Compound, System, Method, Remark, Electric quadrupole coupling constant C_Q of the O-17 nucleus [MHz]
InGaZnO₄ with an amorphous structure, "O atom (bonded to 2 In, 1 Ga and 1 Zn; 2.53 Å from the defect) at interstitial H (charge -1; as H on metal; nearest metals Ga at 1.6 Å, Zn at 2.0 Å, Ga at 2.8 Å, In at 3.0 Å and Ga at 3.3 Å)", LAK on r²SCAN geometries, "such values missed their lab check; a learned potential made the glass; usually not the lowest form at this charge; includes a lasting rearrangement of the glass; the sign means little, as η is near 1", 2.33